| compound | symmetry | theory | result |
|---|---|---|---|
| Ta4FeGa | P4/mcc | r²SCAN, from the optical spectrum | conduction-electron plasma energy 1.65 eV |
| HgZnSeS | R3m | r²SCAN | bulk elastic modulus 61 GPa |